First-principles data

At the r²SCAN level, Pt2GeAsSe2 [P21] shows a density of 10.17 g/cm³, a cohesive energy of 4.37 eV/atom and a states at Fermi level of 0.37 per eV per atom.
At the r²SCAN level, rock-salt NaF [Fm-3m] shows a density of 2.88 g/cm³ and a cohesive energy of 3.93 eV/atom. Experimentally, it has a density of 2.79 g/cm³ (293 K) and a cohesive energy of 182 kcal/mol, or 3.95 eV per atom.